First-principles data

Ru2Al3 (I4/mmm); MACE-MPA-0 (machine-learned potential); mean atomic volume 14 Å³ per atom
WVS4 (P-6m2, No. 187), +3% shear strain between [0001] and [11-20]; PBE+D3(BJ); net spin moment 0.1 μ_B/atom